Computed values

[PET-OMat-S (machine-learned potential)] Co2NiRuSi8 (space group No. 47), +1.5% biaxial strain parallel to (001), zero out-of-plane strain: energy relative to the unstrained cell = 6.414 meV/atom, mean in-plane stress, positive in tension = 4.913 GPa
[EAM (force field)] CoFeNiPt (space group No. 47), +2.4% biaxial strain parallel to (010), zero out-of-plane strain: energy relative to the unstrained cell = 15.30 meV/atom, mean in-plane stress, positive in tension = 8.248 GPa
[MACE-MPA-0 (machine-learned potential)] tetragonal perovskite O3RuSr (space group No. 140), (001) biaxial strain, ε = -0.8%: energy relative to the unstrained cell = 0.872 meV/atom, mean in-plane stress, positive in tension = -1.393 GPa
[DFT (PBE)] CoMn3Si4 (space group No. 146), under uniaxial strain of -3% in the [0001] direction, other dimensions fixed (remark: doubtful): energy relative to the unstrained cell = 13.32 meV/atom
[DFT (PBEsol)] Ba3O9Ti2Zr (space group No. 123), shear strain of +4.5% between the [100] and [001] directions: energy relative to the unstrained cell = 9.013 meV/atom, shear stress = 4.833 GPa
[DFT (PBEsol)] CCrNTi (space group No. 8), (001) biaxial strain, ε = +2.4% (remark: doubtful): energy relative to the unstrained cell = 18.44 meV/atom
[GFN1-xTB (tight binding)] GeN8Si4Sn (space group No. 6), (001) biaxial strain, ε = -0.5%: energy relative to the unstrained cell = 0.546 meV/atom, mean in-plane stress, positive in tension = -1.492 GPa
[DFT (PBE)] Ta3Nb4Ru7 (space group P4mm), +2.25% biaxial strain in the (001) plane, other dimensions held (remark: doubtful): energy relative to the unstrained cell = 22.96 meV/atom